DFT results

* (100)-oriented GeMoO4 surface (I4_1md, no. 109), O-terminated, with GeMoO2 beneath: r²SCAN directionally averaged tensile surface stress 1.9 N/m